Relaxed structures from a DFT study of the reaction SiH4 → SiH3* + H* (dissociative adsorption) on bare α-Al2O3(0001)

They can include metastable forms, forms that only their symmetry keeps from distorting, and reference structures, such as a clean host or a free molecule. Many lattices were held, and may come from another functional. Learned potentials proposed many of the starting structures, and made any amorphous part.

A slab (56 Al, 4 H, 84 O and 1 Si atoms), relaxed in r2SCAN+rVV10 with the first 35 atoms held:
145
Lattice="12.5758 0 0 -6.2879 10.891 0 0 0 25" pbc="T T F"
Al 0.001 0 6
Al 8.085 1.556 6
Al 3.594 3.112 6
Al -0.897 4.668 6
Al 7.187 6.224 6
Al 2.696 7.78 6
Al -1.796 9.335 6
O 11.002 0.59 6.137
O 1.299 1.069 6.137
O 3.871 1.453 6.137
O 6.511 2.146 6.137
O 9.383 2.625 6.137
O -0.621 3.009 6.137
O 2.019 3.702 6.137
O 4.892 4.181 6.137
O 7.464 4.565 6.137
O -2.472 5.258 6.137
O 0.401 5.737 6.137
O 2.972 6.121 6.137
O 5.612 6.814 6.137
O -4.091 7.293 6.137
O -1.519 7.677 6.137
O 1.121 8.369 6.137
O 3.994 8.848 6.137
O 6.565 9.233 6.137
O -3.37 9.925 6.137
O -0.498 10.404 6.137
O 2.074 10.788 6.137
Al 5.39 1.038 7.002
Al 0.899 2.594 7.002
Al 8.984 4.149 7.002
Al 4.492 5.705 7.002
Al 0.001 7.261 7.002
Al -4.49 8.817 7.002
Al 3.594 10.373 7.002
Al 2.696 0.518 7.282
Al 10.779 2.076 7.281
Al 6.29 3.631 7.282
Al 1.798 5.187 7.281
Al -2.695 6.742 7.282
Al 5.391 8.297 7.282
Al 0.899 9.854 7.281
O 4.278 0.063 8.279
O 6.793 0.561 8.28
O 9.595 0.929 8.276
O -0.213 1.618 8.281
O 2.299 2.118 8.28
O 5.103 2.489 8.278
O 7.871 3.175 8.278
O 10.385 3.671 8.278
O 0.611 4.045 8.281
O 3.377 4.729 8.281
O 5.889 5.229 8.276
O 8.698 5.601 8.278
O -1.11 6.289 8.276
O 1.402 6.785 8.279
O 4.203 7.156 8.279
O 6.973 7.843 8.279
O -3.089 8.341 8.279
O -0.286 8.712 8.28
O 2.481 9.397 8.28
O 4.995 9.895 8.28
O -4.778 10.269 8.28
Al 8.089 1.559 9.173
Al 3.596 3.111 9.175
Al -0.902 4.671 9.17
Al 7.186 6.22 9.172
Al 2.695 7.779 9.175
Al -1.795 9.336 9.175
Al -6.287 10.889 9.176
Al 5.394 1.038 9.578
Al 0.898 2.594 9.572
Al 8.982 4.15 9.595
Al 4.492 5.705 9.578
Al 0.001 7.261 9.576
Al -4.49 8.814 9.578
Al 3.593 10.372 9.575
O 8.378 0.103 10.478
O 11.174 0.475 10.477
O 1.113 0.98 10.481
O 3.884 1.66 10.472
O 6.687 2.033 10.473
O 9.199 2.519 10.461
O -0.608 3.215 10.477
O 2.188 3.585 10.48
O 4.706 4.087 10.475
O 7.463 4.779 10.459
O -2.286 5.149 10.461
O 0.217 5.646 10.476
O 2.983 6.328 10.474
O 5.784 6.701 10.473
O 8.302 7.198 10.473
O -1.506 7.881 10.477
O 1.294 8.254 10.475
O 3.809 8.755 10.475
O 6.578 9.441 10.474
O -3.196 9.811 10.474
O -0.682 10.31 10.473
Al 2.7 0.517 11.473
Al 10.77 2.081 11.467
Al 6.301 3.634 11.472
Al 1.795 5.188 11.473
Al -2.698 6.73 11.471
Al 5.393 8.294 11.472
Al 0.9 9.857 11.473
Al -0.909 4.669 11.743
Al 7.193 6.214 11.748
Al -0.001 0.001 11.755
Al 8.089 1.57 11.751
Al 3.602 3.112 11.752
Al 2.696 7.779 11.754
Al -1.796 9.331 11.753
O 6.97 0.452 12.613
O 9.605 1.147 12.625
O -0.405 1.528 12.618
O 2.482 2.001 12.615
O 5.121 2.699 12.616
O 7.694 3.092 12.609
O -2.033 3.566 12.608
O 0.613 4.255 12.616
O 3.192 4.635 12.616
O 6.07 5.114 12.62
O 8.709 5.795 12.607
O -1.301 6.188 12.623
O 1.577 6.669 12.62
O 4.216 7.364 12.616
O 6.788 7.741 12.614
O -2.914 8.22 12.618
O -0.275 8.923 12.617
O 2.293 9.302 12.615
O 5.17 9.78 12.617
O -4.767 10.475 12.616
O -2.194 10.857 12.616
Al 5.393 1.037 12.741
Al 0.904 2.593 12.691
Al 4.493 5.704 12.742
Al 0 7.261 12.726
Al -4.49 8.813 12.739
Al 3.592 10.374 12.72
Al 8.976 4.153 12.948
H 9.096 4.098 14.815
H -1.131 4.685 15.09
H 10.719 2.316 15.19
Si 10.408 3.721 15.49
H 10.026 3.907 16.911

A slab (56 Al, 4 H, 84 O and 1 Si atoms), relaxed in r2SCAN+rVV10 with the first 35 atoms held:
145
Lattice="12.5758 0 0 -6.2879 10.891 0 0 0 25" pbc="T T F"
Al 0.001 0 6
Al 8.085 1.556 6
Al 3.594 3.112 6
Al -0.897 4.668 6
Al 7.187 6.224 6
Al 2.696 7.78 6
Al -1.796 9.335 6
O 11.002 0.59 6.137
O 1.299 1.069 6.137
O 3.871 1.453 6.137
O 6.511 2.146 6.137
O 9.383 2.625 6.137
O -0.621 3.009 6.137
O 2.019 3.702 6.137
O 4.892 4.181 6.137
O 7.464 4.565 6.137
O -2.472 5.258 6.137
O 0.401 5.737 6.137
O 2.972 6.121 6.137
O 5.612 6.814 6.137
O -4.091 7.293 6.137
O -1.519 7.677 6.137
O 1.121 8.369 6.137
O 3.994 8.848 6.137
O 6.565 9.233 6.137
O -3.37 9.925 6.137
O -0.498 10.404 6.137
O 2.074 10.788 6.137
Al 5.39 1.038 7.002
Al 0.899 2.594 7.002
Al 8.984 4.149 7.002
Al 4.492 5.705 7.002
Al 0.001 7.261 7.002
Al -4.49 8.817 7.002
Al 3.594 10.373 7.002
Al 2.697 0.521 7.283
Al 10.781 2.076 7.279
Al 6.289 3.632 7.284
Al 1.799 5.186 7.282
Al -2.696 6.743 7.282
Al 5.391 8.296 7.278
Al 0.897 9.855 7.279
O 4.278 0.067 8.284
O 6.792 0.56 8.28
O 9.593 0.93 8.275
O -0.216 1.621 8.281
O 2.301 2.118 8.277
O 5.103 2.49 8.285
O 7.873 3.175 8.283
O 10.381 3.676 8.278
O 0.608 4.043 8.283
O 3.381 4.735 8.276
O 5.89 5.231 8.273
O 8.704 5.602 8.286
O -1.118 6.291 8.28
O 1.398 6.786 8.278
O 4.204 7.158 8.278
O 6.975 7.84 8.279
O -3.086 8.342 8.282
O -0.288 8.714 8.282
O 2.479 9.395 8.279
O 4.996 9.889 8.269
O -4.772 10.262 8.272
Al 8.086 1.556 9.169
Al 3.59 3.12 9.18
Al -0.903 4.672 9.156
Al 7.185 6.221 9.173
Al 2.695 7.772 9.175
Al -1.796 9.341 9.18
Al -6.276 10.882 9.155
Al 5.389 1.048 9.582
Al 0.905 2.592 9.6
Al 8.977 4.16 9.611
Al 4.495 5.706 9.578
Al -0.002 7.27 9.577
Al -4.481 8.812 9.581
Al 3.587 10.353 9.559
O 11.178 0.446 10.43
O 1.117 0.955 10.446
O 7.456 4.789 10.45
O 8.389 0.114 10.478
O 3.879 1.667 10.488
O 6.698 2.041 10.47
O 9.23 2.534 10.472
O -0.653 3.229 10.473
O 2.206 3.598 10.454
O 4.708 4.096 10.481
O -2.287 5.122 10.514
O 0.215 5.649 10.454
O 2.983 6.332 10.471
O 5.784 6.704 10.475
O 8.309 7.198 10.478
O -1.505 7.885 10.486
O 1.294 8.264 10.476
O 3.808 8.754 10.471
O 6.584 9.434 10.47
O -3.195 9.815 10.483
O -0.68 10.322 10.479
Al 10.803 2.005 11.342
Al 2.684 0.541 11.486
Al 6.302 3.645 11.469
Al 1.802 5.183 11.459
Al -2.7 6.731 11.495
Al 5.396 8.298 11.47
Al 0.904 9.873 11.473
Al 0.022 0.001 11.729
Al -0.878 4.696 11.716
Al 7.203 6.216 11.746
Al 8.103 1.6 11.751
Al 3.573 3.114 11.767
Al 2.698 7.787 11.753
Al -1.799 9.346 11.758
O -0.406 1.553 12.51
O 6.987 0.475 12.615
O 9.644 1.182 12.593
O 2.423 2.028 12.629
O 5.115 2.707 12.616
O 7.719 3.122 12.584
O 0.625 4.248 12.552
O 3.191 4.647 12.621
O 6.079 5.122 12.629
O 8.714 5.794 12.608
O -1.283 6.194 12.624
O 1.576 6.676 12.61
O 4.218 7.372 12.615
O 6.792 7.747 12.612
O -2.91 8.23 12.629
O -0.273 8.943 12.623
O 2.302 9.321 12.613
O 5.174 9.8 12.6
O -4.769 10.483 12.626
O -2.197 10.877 12.621
Al 5.401 1.048 12.743
Al 4.499 5.711 12.736
Al 0.006 7.282 12.736
Al -4.488 8.82 12.746
Al 3.599 10.396 12.716
O -1.963 3.635 12.915
Al 0.856 2.612 13.003
Al 8.863 4.213 13.231
H -0.009 2.893 14.528
Si -1.54 3.388 14.544
H 9.228 4.003 14.813
H 10.535 2.178 15.21
H -1.224 4.598 15.318

A slab (56 Al, 4 H, 84 O and 1 Si atoms), relaxed in r2SCAN+rVV10 with the first 35 atoms held:
145
Lattice="12.5758 0 0 -6.2879 10.891 0 0 0 25" pbc="T T F"
Al 0.001 0 6
Al 8.085 1.556 6
Al 3.594 3.112 6
Al -0.897 4.668 6
Al 7.187 6.224 6
Al 2.696 7.78 6
Al -1.796 9.335 6
O 11.002 0.59 6.137
O 1.299 1.069 6.137
O 3.871 1.453 6.137
O 6.511 2.146 6.137
O 9.383 2.625 6.137
O -0.621 3.009 6.137
O 2.019 3.702 6.137
O 4.892 4.181 6.137
O 7.464 4.565 6.137
O -2.472 5.258 6.137
O 0.401 5.737 6.137
O 2.972 6.121 6.137
O 5.612 6.814 6.137
O -4.091 7.293 6.137
O -1.519 7.677 6.137
O 1.121 8.369 6.137
O 3.994 8.848 6.137
O 6.565 9.233 6.137
O -3.37 9.925 6.137
O -0.498 10.404 6.137
O 2.074 10.788 6.137
Al 5.39 1.038 7.002
Al 0.899 2.594 7.002
Al 8.984 4.149 7.002
Al 4.492 5.705 7.002
Al 0.001 7.261 7.002
Al -4.49 8.817 7.002
Al 3.594 10.373 7.002
Al 2.698 0.52 7.282
Al 10.78 2.077 7.278
Al 6.29 3.633 7.279
Al 1.798 5.186 7.282
Al -2.696 6.742 7.281
Al 5.39 8.296 7.282
Al 0.897 9.852 7.279
O 4.28 0.059 8.28
O 6.792 0.555 8.274
O 9.598 0.926 8.277
O -0.213 1.618 8.289
O 2.297 2.112 8.283
O 5.104 2.488 8.273
O 7.867 3.177 8.269
O 10.382 3.675 8.27
O 0.609 4.042 8.284
O 3.38 4.734 8.275
O 5.887 5.237 8.27
O 8.701 5.606 8.281
O -1.115 6.289 8.279
O 1.399 6.781 8.28
O 4.202 7.162 8.282
O 6.972 7.849 8.282
O -3.089 8.343 8.282
O -0.285 8.709 8.282
O 2.483 9.393 8.279
O 4.997 9.896 8.285
O -4.772 10.271 8.285
Al 8.08 1.559 9.158
Al 3.598 3.114 9.164
Al -0.909 4.671 9.159
Al 7.183 6.226 9.176
Al 2.692 7.773 9.176
Al -1.793 9.331 9.178
Al -6.274 10.887 9.17
Al 5.396 1.034 9.577
Al 0.907 2.603 9.602
Al 8.965 4.17 9.603
Al 4.5 5.708 9.58
Al -0.002 7.257 9.584
Al -4.486 8.81 9.586
Al 3.589 10.361 9.565
O 9.197 2.524 10.417
O 7.446 4.794 10.433
O 8.384 0.099 10.473
O 11.193 0.482 10.471
O 1.095 0.992 10.514
O 3.89 1.658 10.46
O 6.695 2.029 10.455
O -0.647 3.217 10.462
O 2.214 3.593 10.457
O 4.719 4.09 10.469
O -2.282 5.114 10.492
O 0.216 5.631 10.467
O 2.988 6.329 10.476
O 5.783 6.713 10.476
O 8.306 7.197 10.474
O -1.511 7.871 10.485
O 1.3 8.251 10.472
O 3.814 8.769 10.491
O 6.584 9.456 10.484
O -3.2 9.813 10.487
O -0.679 10.302 10.472
Al 10.732 2.072 11.294
Al 2.715 0.526 11.474
Al 6.333 3.645 11.47
Al 1.797 5.167 11.459
Al -2.707 6.704 11.503
Al 5.404 8.301 11.478
Al 0.899 9.852 11.47
Al 8.085 1.591 11.74
Al 3.633 3.118 11.726
Al -0.897 4.657 11.731
Al 0.011 0.035 11.759
Al 7.213 6.211 11.756
Al 2.692 7.767 11.756
Al -1.792 9.318 11.757
O 9.645 1.146 12.539
O 7.739 3.121 12.547
O 6.987 0.454 12.611
O 2.549 1.993 12.606
O 5.147 2.698 12.599
O 0.621 4.203 12.574
O 3.198 4.626 12.618
O 6.075 5.122 12.622
O 8.721 5.755 12.585
O -1.29 6.155 12.633
O 1.572 6.65 12.612
O 4.219 7.373 12.622
O 6.798 7.757 12.611
O -2.919 8.22 12.627
O -0.27 8.905 12.618
O 2.284 9.29 12.622
O 5.181 9.83 12.627
O -4.777 10.511 12.647
O -2.177 10.85 12.616
O -0.426 1.696 12.678
Al 3.578 10.363 12.692
Al 5.407 1.038 12.761
O 10.536 3.489 12.756
Al 4.497 5.708 12.752
Al -0.002 7.244 12.769
Al -4.488 8.838 12.759
Al 1.079 2.632 13.09
Al 8.852 4.196 13.336
Si -1.216 2.655 14.067
H 0.445 2.502 14.633
H 10.711 1.575 14.82
H -1.159 3.849 14.941
H 8.919 4.07 14.913

A slab (56 Al, 4 H, 84 O and 1 Si atoms), relaxed in r2SCAN+rVV10 with the first 35 atoms held:
145
Lattice="12.5758 0 0 -6.2879 10.891 0 0 0 25" pbc="T T F"
Al 0.001 0 6
Al 8.085 1.556 6
Al 3.594 3.112 6
Al -0.897 4.668 6
Al 7.187 6.224 6
Al 2.696 7.78 6
Al -1.796 9.335 6
O 11.002 0.59 6.137
O 1.299 1.069 6.137
O 3.871 1.453 6.137
O 6.511 2.146 6.137
O 9.383 2.625 6.137
O -0.621 3.009 6.137
O 2.019 3.702 6.137
O 4.892 4.181 6.137
O 7.464 4.565 6.137
O -2.472 5.258 6.137
O 0.401 5.737 6.137
O 2.972 6.121 6.137
O 5.612 6.814 6.137
O -4.091 7.293 6.137
O -1.519 7.677 6.137
O 1.121 8.369 6.137
O 3.994 8.848 6.137
O 6.565 9.233 6.137
O -3.37 9.925 6.137
O -0.498 10.404 6.137
O 2.074 10.788 6.137
Al 5.39 1.038 7.002
Al 0.899 2.594 7.002
Al 8.984 4.149 7.002
Al 4.492 5.705 7.002
Al 0.001 7.261 7.002
Al -4.49 8.817 7.002
Al 3.594 10.373 7.002
Al 2.702 0.518 7.281
Al 10.78 2.075 7.265
Al 6.287 3.635 7.28
Al 1.802 5.186 7.281
Al -2.696 6.748 7.28
Al 5.388 8.295 7.281
Al 0.895 9.849 7.28
O 4.28 0.061 8.281
O 6.787 0.55 8.276
O 9.596 0.936 8.289
O -0.217 1.618 8.289
O 2.303 2.111 8.282
O 5.11 2.486 8.277
O 7.869 3.179 8.273
O 10.387 3.67 8.289
O 0.615 4.044 8.274
O 3.386 4.73 8.269
O 5.891 5.234 8.269
O 8.7 5.607 8.283
O -1.12 6.295 8.276
O 1.396 6.78 8.277
O 4.201 7.151 8.269
O 6.972 7.849 8.277
O -3.089 8.343 8.281
O -0.29 8.711 8.281
O 2.474 9.398 8.282
O 4.992 9.892 8.274
O -4.766 10.27 8.276
Al 8.053 1.549 9.153
Al 3.613 3.122 9.175
Al -0.888 4.699 9.154
Al 7.17 6.235 9.175
Al 2.696 7.759 9.175
Al -1.795 9.335 9.185
Al -6.265 10.867 9.154
Al 5.383 1.032 9.592
Al 0.963 2.596 9.594
Al 8.949 4.204 9.593
Al 4.492 5.705 9.586
Al 0.001 7.27 9.592
Al -4.481 8.812 9.593
Al 3.564 10.315 9.593
O 11.19 0.454 10.425
O 9.172 2.531 10.424
O -0.599 3.238 10.426
O 2.228 3.606 10.439
O 7.442 4.793 10.439
O 3.808 8.715 10.439
O 8.403 0.144 10.503
O 1.066 0.981 10.505
O 3.878 1.659 10.466
O 6.696 2.027 10.465
O 4.722 4.088 10.474
O -2.279 5.099 10.504
O 0.206 5.635 10.465
O 2.978 6.315 10.474
O 5.778 6.712 10.475
O 8.304 7.195 10.466
O -1.514 7.875 10.486
O 1.297 8.26 10.466
O 6.577 9.453 10.466
O -3.199 9.822 10.486
O -0.671 10.308 10.485
Al 10.778 2.073 10.87
Al 2.683 0.544 11.502
Al 6.32 3.637 11.474
Al 1.788 5.157 11.474
Al -2.708 6.717 11.502
Al 5.371 8.322 11.474
Al 0.929 9.854 11.501
Al 3.597 3.107 11.745
Al 7.191 6.227 11.745
Al 2.691 7.781 11.745
Al 12.569 0.003 11.765
Al 8.092 1.565 11.763
Al -0.894 4.658 11.765
Al -1.794 9.335 11.762
O 6.994 0.461 12.643
O 2.459 2.018 12.58
O 5.134 2.694 12.604
O 7.755 3.105 12.558
O 0.61 4.18 12.559
O 3.193 4.627 12.628
O 6.076 5.118 12.628
O 8.704 5.786 12.58
O -1.298 6.162 12.643
O 1.566 6.656 12.604
O 4.209 7.371 12.628
O 6.781 7.765 12.604
O -2.921 8.228 12.626
O -0.272 8.913 12.625
O 2.319 9.313 12.581
O 5.115 9.831 12.558
O -4.79 10.492 12.643
O -2.189 10.865 12.626
Al 5.405 1.038 12.787
O 9.695 1.104 12.759
O -0.405 1.617 12.772
O 10.483 3.507 12.769
Al 4.492 5.706 12.764
Al -0.004 7.25 12.785
Al -4.495 8.827 12.787
Al 1.086 2.704 13.355
Al 8.796 4.254 13.355
Al 3.599 10.162 13.351
Si 10.781 2.076 13.539
H 0.919 2.682 14.927
H 8.897 4.122 14.925
H 3.664 10.336 14.921
H 10.775 2.078 14.992

A slab (56 Al, 4 H, 84 O and 1 Si atoms), relaxed in r2SCAN+rVV10 with the first 35 atoms held:
145
Lattice="12.5758 0 0 -6.2879 10.891 0 0 0 25" pbc="T T F"
Al 0.001 0 6
Al 8.085 1.556 6
Al 3.594 3.112 6
Al -0.897 4.668 6
Al 7.187 6.224 6
Al 2.696 7.78 6
Al -1.796 9.335 6
O 11.002 0.59 6.137
O 1.299 1.069 6.137
O 3.871 1.453 6.137
O 6.511 2.146 6.137
O 9.383 2.625 6.137
O -0.621 3.009 6.137
O 2.019 3.702 6.137
O 4.892 4.181 6.137
O 7.464 4.565 6.137
O -2.472 5.258 6.137
O 0.401 5.737 6.137
O 2.972 6.121 6.137
O 5.612 6.814 6.137
O -4.091 7.293 6.137
O -1.519 7.677 6.137
O 1.121 8.369 6.137
O 3.994 8.848 6.137
O 6.565 9.233 6.137
O -3.37 9.925 6.137
O -0.498 10.404 6.137
O 2.074 10.789 6.137
Al 5.391 1.038 7.002
Al 0.899 2.594 7.002
Al 8.984 4.149 7.002
Al 4.492 5.705 7.002
Al 0.001 7.261 7.002
Al -4.491 8.817 7.002
Al 3.594 10.373 7.002
Al 2.696 0.519 7.281
Al 10.779 2.076 7.281
Al 6.29 3.631 7.281
Al 1.798 5.187 7.281
Al -2.695 6.742 7.281
Al 5.391 8.297 7.282
Al 0.899 9.854 7.281
O 4.278 0.063 8.279
O 6.792 0.56 8.28
O 9.596 0.929 8.277
O -0.213 1.618 8.281
O 2.299 2.117 8.281
O 5.104 2.488 8.279
O 7.87 3.175 8.278
O 10.385 3.671 8.278
O 0.612 4.045 8.28
O 3.377 4.73 8.281
O 5.888 5.229 8.277
O 8.697 5.601 8.278
O -1.11 6.29 8.277
O 1.402 6.785 8.28
O 4.204 7.156 8.28
O 6.973 7.842 8.28
O -3.09 8.341 8.28
O -0.286 8.713 8.28
O 2.481 9.397 8.28
O 4.995 9.895 8.28
O -4.777 10.269 8.281
Al 8.089 1.558 9.172
Al 3.596 3.111 9.175
Al -0.901 4.671 9.17
Al 7.186 6.219 9.173
Al 2.696 7.779 9.175
Al -1.795 9.336 9.175
Al -6.287 10.889 9.176
Al 5.394 1.038 9.577
Al 0.898 2.594 9.572
Al 8.983 4.15 9.595
Al 4.492 5.705 9.578
Al 0.001 7.262 9.576
Al -4.49 8.814 9.577
Al 3.593 10.372 9.576
O 8.377 0.102 10.477
O 11.174 0.475 10.476
O 1.113 0.98 10.48
O 3.884 1.661 10.473
O 6.686 2.033 10.473
O 9.199 2.519 10.459
O -0.607 3.215 10.476
O 2.188 3.586 10.48
O 4.706 4.088 10.476
O 7.464 4.78 10.46
O -2.286 5.151 10.459
O 0.218 5.646 10.475
O 2.983 6.328 10.476
O 5.783 6.7 10.475
O 8.301 7.198 10.475
O -1.505 7.883 10.478
O 1.293 8.255 10.477
O 3.808 8.756 10.477
O 6.579 9.441 10.476
O -3.197 9.81 10.476
O -0.683 10.311 10.475
Al 2.699 0.517 11.474
Al 10.77 2.081 11.465
Al 6.301 3.635 11.472
Al 1.796 5.188 11.475
Al -2.698 6.731 11.473
Al 5.393 8.294 11.473
Al 0.9 9.858 11.474
Al 8.089 1.569 11.749
Al -0.909 4.67 11.742
Al -0.001 0.001 11.755
Al 3.602 3.113 11.754
Al 7.194 6.214 11.75
Al 2.695 7.779 11.754
Al -1.796 9.331 11.754
O 6.971 0.452 12.614
O 9.605 1.147 12.623
O -0.406 1.529 12.617
O 2.482 2.001 12.616
O 5.12 2.699 12.617
O 7.694 3.091 12.606
O -2.033 3.566 12.605
O 0.612 4.255 12.617
O 3.193 4.635 12.617
O 6.071 5.114 12.622
O 8.71 5.793 12.609
O -1.3 6.189 12.623
O 1.577 6.669 12.621
O 4.215 7.366 12.619
O 6.787 7.741 12.616
O -2.915 8.221 12.618
O -0.275 8.923 12.619
O 2.293 9.302 12.617
O 5.17 9.782 12.619
O -4.767 10.476 12.617
O -2.195 10.857 12.617
Al 5.393 1.037 12.738
Al 0.903 2.594 12.69
Al 4.494 5.705 12.739
Al 0 7.262 12.726
Al -4.491 8.814 12.736
Al 3.592 10.374 12.721
Al 8.976 4.151 12.946
H 9.08 4.022 14.811
H 10.78 2.306 15.147
H -1.184 4.71 15.1
Si 10.405 3.688 15.48
H 10.023 3.819 16.906

A slab (56 Al, 4 H, 84 O and 1 Si atoms), relaxed in r2SCAN+rVV10 with the first 35 atoms held:
145
Lattice="12.5758 0 0 -6.2879 10.891 0 0 0 25" pbc="T T F"
Al 0.001 0 6
Al 8.085 1.556 6
Al 3.594 3.112 6
Al -0.897 4.668 6
Al 7.187 6.224 6
Al 2.696 7.78 6
Al -1.796 9.335 6
O 11.002 0.59 6.137
O 1.299 1.069 6.137
O 3.871 1.453 6.137
O 6.511 2.146 6.137
O 9.383 2.625 6.137
O -0.621 3.009 6.137
O 2.019 3.702 6.137
O 4.892 4.181 6.137
O 7.464 4.565 6.137
O -2.472 5.258 6.137
O 0.401 5.737 6.137
O 2.972 6.121 6.137
O 5.612 6.814 6.137
O -4.091 7.293 6.137
O -1.519 7.677 6.137
O 1.121 8.369 6.137
O 3.994 8.848 6.137
O 6.565 9.233 6.137
O -3.37 9.925 6.137
O -0.498 10.404 6.137
O 2.074 10.789 6.137
Al 5.391 1.038 7.002
Al 0.899 2.594 7.002
Al 8.984 4.149 7.002
Al 4.492 5.705 7.002
Al 0.001 7.261 7.002
Al -4.491 8.817 7.002
Al 3.594 10.373 7.002
Al 2.695 0.519 7.281
Al 10.78 2.074 7.282
Al 6.289 3.63 7.281
Al 1.798 5.187 7.281
Al -2.694 6.742 7.281
Al 5.39 8.299 7.281
Al 0.9 9.854 7.281
O 4.276 0.064 8.28
O 6.787 0.562 8.276
O 9.595 0.933 8.277
O -0.21 1.622 8.276
O 2.301 2.117 8.28
O 5.102 2.489 8.28
O 7.87 3.174 8.28
O 10.384 3.673 8.28
O 0.612 4.047 8.281
O 3.379 4.731 8.28
O 5.893 5.228 8.28
O 8.697 5.6 8.28
O -1.112 6.287 8.281
O 1.402 6.785 8.28
O 4.206 7.153 8.276
O 6.973 7.842 8.281
O -3.089 8.34 8.281
O -0.288 8.712 8.28
O 2.48 9.398 8.278
O 4.995 9.895 8.278
O -4.778 10.268 8.28
Al -0.002 0.003 9.173
Al 8.085 1.552 9.172
Al 3.594 3.113 9.175
Al -0.898 4.667 9.175
Al 7.187 6.223 9.175
Al 2.701 7.781 9.17
Al -1.797 9.337 9.175
Al 5.391 1.039 9.575
Al 0.9 2.593 9.577
Al 8.984 4.146 9.577
Al 4.493 5.705 9.576
Al 0.003 7.262 9.572
Al -4.493 8.818 9.577
Al 3.596 10.373 9.595
O 8.362 0.111 10.458
O 11.189 0.483 10.46
O 1.116 0.979 10.476
O 3.884 1.66 10.477
O 6.681 2.032 10.477
O 9.199 2.53 10.475
O -0.607 3.217 10.477
O 2.194 3.589 10.475
O 4.707 4.089 10.476
O 7.476 4.771 10.475
O -2.299 5.142 10.475
O 0.216 5.649 10.479
O 2.986 6.326 10.476
O 5.784 6.699 10.479
O 8.3 7.199 10.475
O -1.502 7.883 10.48
O 1.293 8.257 10.474
O 3.808 8.741 10.46
O 6.577 9.44 10.475
O -3.196 9.81 10.476
O -0.684 10.313 10.475
Al 2.692 0.519 11.474
Al 10.778 2.061 11.472
Al 6.292 3.628 11.473
Al 1.8 5.189 11.474
Al -2.696 6.74 11.474
Al 5.384 8.308 11.474
Al 0.909 9.861 11.462
Al 8.096 1.547 11.749
Al 2.703 7.791 11.744
Al 12.567 -0.001 11.75
Al 3.594 3.114 11.754
Al -0.899 4.662 11.754
Al 7.185 6.226 11.754
Al -1.793 9.337 11.755
O 6.968 0.446 12.618
O 9.611 1.123 12.609
O -0.401 1.522 12.621
O 2.477 2.004 12.619
O 5.114 2.702 12.619
O 7.687 3.072 12.616
O -2.017 3.552 12.617
O 0.624 4.255 12.618
O 3.194 4.638 12.618
O 6.07 5.113 12.617
O 8.706 5.807 12.617
O -1.302 6.187 12.617
O 1.584 6.679 12.615
O 4.213 7.371 12.626
O 6.783 7.75 12.617
O -2.914 8.227 12.617
O -0.267 8.924 12.617
O 2.308 9.318 12.604
O 5.159 9.787 12.61
O -4.771 10.478 12.615
O -2.197 10.858 12.62
Al 5.39 1.04 12.72
Al 0.899 2.593 12.736
Al 8.983 4.146 12.736
Al 4.494 5.709 12.727
Al -0.001 7.257 12.694
Al -4.492 8.818 12.734
Al 3.603 10.374 12.952
H 3.523 10.209 14.823
H 2.412 8.067 15.15
H 1.1 10.172 15.062
Si 2.341 9.501 15.474
H 2.641 9.737 16.907
